Simulation summary

Task: estimate the ωB97M-V//ωB97X-D3(BJ) result for the gas-phase dissociative electron attachment e⁻ + HfHCl3 → HfHCl2 + Cl⁻ (remark: not checked against measurements).
Answer: thermochemical threshold energy at 0 K 1.82 eV

Task: estimate the transition-state theory on r2SCAN+rVV10 result for the reaction Hf(NMe2)4 → Hf(NMe2)3* + NMe2* (Hf(NMe2)4 = tetrakis(dimethylamido)hafnium) on bare platinum(111) (1.07 nm² supercell, gas pressure 10 Pa) (remark: this method missed its lab check on sticking probabilities; a higher saddle may lie on the way; crowded by its periodic images; its electronic state is in doubt; with estimated vibrations).
Answer: log10 of the prefactor of the reaction from the adsorbed state in s⁻¹ (250 °C) 12.5 and log10 of the rate constant of the reaction from the adsorbed state in s⁻¹ (250 °C) 4.0

Q: What does r2SCAN with half a core hole give for an O atom (neighbours Zn at 1.97 Å (which has 4 O), In at 2.09 Å (5 O), In at 2.20 Å (6 O), In at 2.20 Å (6 O)) in amorphous oxide with a metal composition of In:Ga:Zn = 10:1:1 (quenched, defect-free, sample ID 2, 1 eV broadening applied, energy calibrant: measured ZnO peak) (remark: such values missed their lab check; a learned potential made the glass)?
A: The onset of the O K-edge absorption (where the cross-section reaches 0.25 Mb) is 531.96 eV, the centroid of the O K-edge absorption (over 528 to 548 eV) is 538.64 eV, the peak energy of the O K-edge absorption (1st of 2 peaks) is 534.1 eV and the peak energy of the O K-edge absorption (2nd of 2 peaks) is 539.2 eV.

Task: estimate the transition-state theory on ωB97M-V//r2SCAN+rVV10 result for the reaction Mo(CO)6 → Mo(CO)5* + CO at a full inhibitor layer of pivalic acid (bound by tBuCOOH + OH* → C5H9O2* + H2O; 2.8 per nm²), less one molecule per cell, on amorphous SiO2 surface with an OH density of 4.1 nm⁻² (1.45 nm² supercell, gas pressure 10 Pa) (remark: not checked against measurements; one patch of a glass that a learned potential made; the slab has a lower form; with estimated vibrations).
Answer: log10 of the net rate per site in s⁻¹, ignoring competing reactions (150 °C) -7.4, log10 of the net rate per site in s⁻¹, ignoring competing reactions (250 °C) -5.9 and log10 of the net rate per site in s⁻¹, ignoring competing reactions (350 °C) -4.8

Q: What does r2SCAN give for an O atom (bonded to 2 In and 2 Zn; 3.79 Å from the defect) at interstitial H (charge -1; as a hydroxyl; nearest metals Zn at 2.4 Å, Zn at 2.4 Å, Zn at 2.5 Å, Ga at 2.8 Å and In at 3.0 Å) in amorphous oxide with a metal composition of In:Ga:Zn = 1:1:2 (remark: not checked against measurements; a learned potential made the glass; it may ionize in a larger cell; metals trap two of the electrons, and in HSE06 such forms are almost never as stable as charge +1; without the cell's charged background, about 0.2 eV higher per unit of positive charge; with the core hole its sign may differ)?
A: The initial-state O 1s binding-energy shift (relative to its element's mean in the defect-free film) is 0.23 eV and the initial-state O 1s binding-energy shift (relative to the same atom without the defect) is 0.16 eV.

Task: estimate the r2SCAN ΔSCF on r2SCAN+rVV10 geometries result for an N atom (in C4H12N2Sn; bonded to 2 C and Sn) of reacted Sn(NMe2)4 (split into C4H12N2Sn (on Mo) and 2 × C2H6N (on Mo)) on clean (110) surface of molybdenum (surface concentration Γ = 0.89 nm⁻²) (remark: not checked against measurements; other products may be lower; the hole is probably overscreened in this small cell; a charge-transfer final state, so the main line may lie higher).
Answer: core-level N 1s binding-energy shift (relative to N bonded to 2 C and Sn in gaseous Sn(NMe2)4, after adding the adsorbate-free surface's work function) -0.82 eV and final-state (screening) part of the N 1s shift (relative to N bonded to 2 C and Sn in gaseous Sn(NMe2)4, after adding the adsorbate-free surface's work function) -2.10 eV

Q: What does one-shot HSE06 on r2SCAN+rVV10 orbitals and geometries give for a free-standing (011) film of 12 cation layers cut from polar orthorhombic (Pca21) Hf0.5Zr0.5O2 (polar axis c, Hf and Zr in alternate planes, with 1 × (F⁻ added on the positive face and O replaced by F on the negative face) per 37 Å² cell) (remark: this method missed its lab check; the k-mesh can miss a band edge)?
A: The ionisation energy (from the bulk band edge, polarization's positive face) is 9.45 eV and the ionisation energy (from the bulk band edge, polarization's negative face) is 7.26 eV.

Task: estimate the r2SCAN result for Cl interstitial in amorphous Ga-Zn-O (Ga:Zn = 1:2) (charge -1, as a chloride ion, with Cl bonded to Ga at 2.44 Å, Zn at 2.77 Å) (remark: a learned potential made the glass).
Answer: highest harmonic wavenumber of the defect's atoms, with the host held 222 cm-1 and Bader charge of that Cl -0.71 e

Task: estimate the one-shot HSE06 on r2SCAN+rVV10 orbitals and geometries result for a free-standing (101) film of 8 cation layers cut from polar orthorhombic (Pca21) HfO2 (polar axis c, with 3 × (O replaced by NH) on each face per 36 Å² cell) (remark: not checked against measurements).
Answer: energy of the crystal that it was cut from relative to the bulk monoclinic (P21/c) phase 71.9 meV per cation

Task: estimate the r2SCAN+rVV10 result for the band of the bend of GeH bonded to Ge and two Si (4 modes per cell) at the reacting site before the step H* + H* → H2(g) (at the two atoms of one dimer (Ge-H and Ge-H)) on slab of Si(001) with an otherwise unterminated 2×1 surface (2.4 nm² surface cell).
Answer: harmonic wavenumber of the band's lowest mode 539 cm-1 and harmonic wavenumber of the band's highest mode 574 cm-1

Task: estimate the RPBE//r2SCAN+rVV10 result for the etch step *TiCl + *Cl → TiCl2(g) (the Ti is an adatom, and takes Cl from the terrace) on Ti(0001) with 5.1 Cl per nm² on its terrace (1.19 nm² cell) (remark: not checked against measurements; its electronic state is in doubt; r2SCAN+rVV10's magnetism here may be an artefact; the saddle may be that of another motion).
Answer: activation barrier 0.17 eV and reverse barrier (from the adsorbed products) 0.34 eV

Task: estimate the transition-state theory on r2SCAN+rVV10 result for a single Ir adatom on Ru(0001) with both in-plane lattice constants reduced by 3% (remark: not checked against measurements).
Answer: rate per path of hopping in the easiest direction (25 °C) 470000 s⁻¹, rate per path of hopping in the easiest direction (100 °C) 1.1e+07 s⁻¹, rate per path of hopping in the easiest direction (250 °C) 3.6e+08 s⁻¹ and rate per path of hopping in the easiest direction (400 °C) 2.6e+09 s⁻¹

Q: What does B2GP-PLYP-D3(BJ)//ωB97X-D3(BJ) give for the gas-phase ion-pair formation e⁻ + SH(NEt2) → S(NEt2)⁺ + H⁻ + e⁻ (remark: not checked against measurements)?
A: The thermochemical threshold energy at 0 K is 9.69 eV.

Task: estimate the ωB97M(2)//PBE0-D3(BJ) result for the gas-phase reaction As(NEt2)3 → As(NHEt)(NEt2)2 + C2H4 (remark: not checked against measurements).
Answer: activation enthalpy at 298 K (one step) 265.3 kJ/mol

Q: What does r2SCAN+rVV10//rev-vdW-DF2 give for the reaction Hhfac* → hfac* + H* on Cu(111) (Hhfac: hexafluoroacetylacetone (enol), hfac: hexafluoroacetylacetonate) (remark: not checked against measurements)?
A: The reaction energy (each species adsorbed separately) is -0.54 eV.

Task: estimate the r2SCAN-D4//ωB97X-D3(BJ) result for the gas-phase dissociative electron attachment e⁻ + Ga(EtCp)Me2 → GaMe2⁻ + EtCp (remark: not checked against measurements).
Answer: thermochemical threshold energy at 0 K 1.88 eV

Task: estimate the PBEsol (partly with r2SCAN force constants) + T-matrix and Boltzmann transport result for the Nb_Si defect in β-Si3N4 (P63/m) (defects of charge +1 at 1×10²⁰ cm⁻³, no scattering by free electrons or holes, mean over crystal directions) (remark: the same calculation in r2SCAN missed its lab check on dopants that give free carriers; the defect's scattering is probably a little low; may not be converged in the phonon mesh; this method makes the pure crystal's conductivity far too high).
Answer: lattice thermal conductivity at 200 K 85.5 W/(m K), lattice thermal conductivity at 400 K 51.8 W/(m K) and lattice thermal conductivity at 600 K 37.9 W/(m K)

Task: estimate the r2SCAN-D4/SMD//B3LYP-D4 with 12 explicit outer waters result for the aqueous equilibrium [Ag(S2O3)(H2O)]⁻ + S2O3²⁻ ⇌ [Ag(S2O3)2]³⁻ + H2O (ligand, in any protonation state: thiosulfate) (remark: the same calculation in ωB97M-V/SMD missed its lab check; the method's mean absolute error on like measurements is 1.9 log units).
Answer: log10 of the binding constant at 25 °C 9.3

Task: estimate the r2SCAN+rVV10 result for Ce-doped monoclinic HfO2 (P21/c) with 6.25% of cation sites substituted (coherent with the (111) plane of the polar phase at -2% biaxial strain, in its own most stable orientation, one SQS supercell (Hf30Ce2O64)) (remark: not checked against measurements; the monoclinic phase is strongly distorted).
Answer: shortest edge of the pseudocubic cell 5.039 Å, middle edge of the pseudocubic cell 5.160 Å and longest edge of the pseudocubic cell 5.352 Å

Q: What does ωB97X-D3(BJ) give for the transition state of the gas-phase reaction HfCpCl3 + Si(OH)2(OSiH3)2 → Hf(OSi(OH)(OSiH3)2)CpCl2 + HCl (singlet path; second reactant: a molecular model of a geminal silanol; surface modeled: silica)?
A: The magnitude of the imaginary frequency is 261 cm-1 and the total Hirshfeld charge on the first reactant's atoms is 0.15 e.

Q: What does ωB97M-V//ωB97X-D3(BJ) give for the gas-phase dissociative ionization e⁻ + AsO2H → AsO2 + H⁺ + 2 e⁻ (remark: not checked against measurements)?
A: The thermochemical threshold energy at 0 K is 15.88 eV.

Q: What does LAK on r2SCAN geometries give for an O atom (bonded to 2 In and 2 Zn at 1.93 to 2.27 Å) in amorphous indium zinc oxide with an atomic In:Zn ratio of 1:1 (undefected host, quenched structure no. 4) (remark: such values missed their lab check; a learned potential made the glass)?
A: The quadrupole coupling C_Q of ¹⁷O is -1.02 MHz.

Q: What does r2SCAN+rVV10 give for the NH adsorption complex on clean Ir(111) (not dissociated, surface concentration 0.98E14 cm-2)?
A: The net Bader charge on the adsorbate is -0.56 e, the work function change on adsorption is -0.41 eV and the magnitude of the adsorbate's Hirshfeld spin moment is 0.00 μB.

Task: estimate the HSE06 on r2SCAN geometries result for a Zn atom (bonded to 3 O and 2 H; to 4 O without the defect; 1.76 Å from the defect) at an O vacancy holding two H (charge 0; as two H on metals; the missing O was bonded to 4 Zn; nearest metals Zn at 1.9 Å, Zn at 2.0 Å, Zn at 2.1 Å, Zn at 2.1 Å and Zn at 3.7 Å) in amorphous oxide with a metal composition of In:Ga:Zn = 1:1:4 (remark: such values missed their lab check; a learned potential made the glass; includes a lasting rearrangement of the glass).
Answer: quadrupole coupling C_Q of ⁶⁷Zn 10.9 MHz

Q: What does rev-vdW-DF2 give for an ordered monolayer of the amine C4H11N (R-NH2 → RNH2*, R = butyl) on clean (111) facet of Cu2O (coverage 3.23 molecules nm⁻², 1 per surface cell) (remark: not checked against measurements; a non-stoichiometric surface may be more stable; includes a rearrangement of the surface)?
A: The reaction energy per molecule (from the uncoated surface and the gas, negative if favourable) is -1.93 eV and the reaction energy per area (from the uncoated surface and the gas, negative if favourable) is -6.2 eV/nm².

Q: What does r2SCAN+rVV10 give for wurtzite AlN alloyed with In at 8.33% of the cation sites (fully relaxed, single Al44In4N48 SQS, single domain) (remark: not checked against measurements)?
A: The piezoelectric constant e33 is 1.44 C/m², the piezoelectric constant e31 is -0.60 C/m², the piezoelectric constant e15 is -0.34 C/m² and the piezoelectric constant e31,f of a clamped film is -1.01 C/m².

Task: estimate the r2SCAN result for copper hopping between interstitial positions in Mo2C (Pbcn) (axes a < c < b).
Answer: Bader charge of Cu (in the lowest state) -0.37 e, magnetic moment of Cu (in the lowest state) 0.0 μB, relaxation volume (in the lowest state) 12.1 Å³, shortest Cu-C distance (in the lowest state) 2.30 Å and shortest Cu-Mo distance (in the lowest state) 2.34 Å

Task: estimate the r2SCAN+rVV10 result for a single copper adatom on Ta(110) whose surface layer is a quarter Ga (remark: not checked against measurements; the added element's arrangement is assumed).
Answer: barrier for exchange with a surface atom 0.779 eV

Task: estimate the r2SCAN result for an In atom (neighbours O at 2.04, 2.11, 2.13, 2.16, 2.17 and 2.54 Å; nearest metal Zn at 3.16 Å; 3.64 Å from the defect) at an O vacancy (charge +2; the missing O was bonded to 1 In and 2 Ga; nearest metals Ga at 2.3 Å, In at 2.5 Å, Ga at 2.6 Å, In at 3.1 Å and In at 3.6 Å) in amorphous oxide with a metal composition of In:Ga:Zn = 2:1:1 (remark: not checked against measurements; a learned potential made the glass; without the cell's charged background, about 0.2 eV higher per unit of positive charge; with the core hole its sign may differ).
Answer: initial-state In 1s binding-energy shift (relative to its element's mean in the defect-free film) -0.84 eV and initial-state In 1s binding-energy shift (relative to the same atom without the defect) -0.63 eV

Task: estimate the HSE06 result for the V_C defect in C (Fd-3m) (N↑ − N↓ equivalent to 0 μB at q = +2 and 1 μB at q = +1) (remark: such energies were too low in their lab check).
Answer: vertical emission energy if radiative (electron capture at charge +2) 4.91 eV, vertical photoionization energy (electron release from charge +1) 5.15 eV, vertical emission energy if radiative (hole capture at charge +1) 0.14 eV and vertical photoionization energy (hole release from charge +2) 0.39 eV

Q: What does r2SCAN+rVV10 give for the reaction Mo(cht)(CO)3 → Mo(cht)(CO)2* + CO (Mo(cht)(CO)3 = tricarbonyl(cycloheptatriene)molybdenum) at a full inhibitor layer of ethanol (bound by EtOH + OH* → C2H5O* + H2O; 5.4 per nm²), less one molecule per cell, on amorphous Al2O3 with 7.2 OH per nm² (1.11 nm² cell) (remark: not checked against measurements; a spectator ligand has slipped on or left its metal; one patch of a glass that a learned potential made; the slab has a lower form)?
A: The reaction energy (from the separated reactants to the adsorbed products) is 1.64 eV.

Task: estimate the rev-vdW-DF2//r2SCAN+rVV10 result for SiHMe3 adsorbed on Si0.5Ge0.5(100)-(2×1), with one H on each dimer atom (not dissociated, surface concentration 0.82E14 cm-2) (remark: not checked against measurements; one random arrangement of the alloy).
Answer: adsorption energy (negative if bound) -0.32 eV